First-principles data

SevenNet-0 (machine-learned potential) predicts that BaSr3In4O10 (P1) has a shear modulus (Hill average) of 40.94 GPa, a Young's modulus (Hill average) of 107.8 GPa, a highest zone-centre vibration of the computed cell of 610.7 cm⁻¹, an energy of mixing from Ba2In2O5 and Sr2In2O5 in the Ima2 structure of 2.201 meV/atom, a Poisson's ratio (Hill average) of 0.317 and a longitudinal speed of sound in a polycrystal of 5.183 km/s.
MACE-MPA-0+D3(BJ) (machine-learned potential) predicts that Al4B4N4AsP3 (P-6m2) (remark: doubtful: it relaxed to a cell whose proportions differ from the given one's by over 8%) has a shear modulus (Hill average) of 54.54 GPa, a Young's modulus (Hill average) of 142.2 GPa, an elastic constant C11 of 419.3 GPa, an elastic constant C12 of 182.3 GPa, an elastic constant C13 of 32.46 GPa and an elastic constant C33 of 94.81 GPa.
PET-OMat-S (machine-learned potential) gives CoPtNi (I4mm) a shear modulus (Hill average) of 97.44 GPa, a Young's modulus (Hill average) of 250.1 GPa, an elastic constant C11 of 361.2 GPa, an elastic constant C12 of 90.78 GPa, an elastic constant C13 of 145.6 GPa and an elastic constant C33 of 251.2 GPa.
PET-OMAD-S (machine-learned potential) predicts that Te (Pm-3m) has a shear modulus (Hill average) of 6.22 GPa, a Young's modulus (Hill average) of 17.91 GPa, an elastic constant C11 of 79.96 GPa, an elastic constant C12 of 34.93 GPa and an elastic constant C44 of 1.56 GPa. In experiments on Te (P3121), the Young's modulus is 41 GPa. In experiments on Te (trigonal, P3121), the shear modulus is 16 GPa.
PET-OMat-S (machine-learned potential) gives YSc3In2N6 (C2/m) a shear modulus (Hill average) of 109.4 GPa and a Young's modulus (Hill average) of 270.4 GPa.
GFN1-xTB (tight binding) predicts that In4GaP5 (R3m) has a shear modulus (Hill average) of 27.71 GPa, a Young's modulus (Hill average) of 73.32 GPa, an elastic constant C11 of 108.3 GPa, an elastic constant C12 of 49.57 GPa, an elastic constant C13 of 45.88 GPa and an elastic constant C33 of 123.3 GPa.
PET-OMat-S (machine-learned potential) gives Ru4Cu3Al3 (C2/m) a shear modulus (Hill average) of 68.81 GPa, a Young's modulus (Hill average) of 183.1 GPa, a Poisson's ratio (Hill average) of 0.330, a longitudinal speed of sound in a polycrystal of 5.654 km/s, a transverse speed of sound in a polycrystal of 2.846 km/s and an elastic Debye temperature of 401.9 K.
PBEsol gives Sn3N4 (I-43d) a shear modulus (Hill average) of 40.09 GPa, a Young's modulus (Hill average) of 102.4 GPa, an elastic constant C11 of 97.98 GPa, an elastic constant C12 of 65.99 GPa, an elastic constant C44 of 72.85 GPa and a Poisson's ratio (Hill average) of 0.277. In the lab, Sn3N4 (γ, spinel, Fd-3m) shows a shear modulus of 64 GPa (nanoindentation).